formula  symmetry  functional  result
FeRhAu  Cmcm  DFT-r2SCAN  maximum ρλ over the transport axes 15.7 ×10⁻¹⁶ Ω m²; current spin polarisation P 64 %
copper oxyselenite  #14  DFT-r2SCAN  me* along b 3.2 m_e; electron effective mass at 4° from the a axis 4.5 m_e; me* (4° from c*) 18 m_e
YAg6F12  #148  DFT-r2SCAN  saturation magnetisation μ_0M_s 0.12 T; spin polarization at EF -100 %
RbOsBr6  R-3m  r²SCAN+rVV10 shifted to the HSE06 gap  theoretical absorption onset relative to the band gap 0.23 eV; absorption threshold for vertical transitions at α = 10 μm⁻¹ 1.81 eV; direct absorption coefficient at 589 nm 32 per μm; η_max of an ideal 0.5 μm thick solar cell (direct transitions only) 25.6 %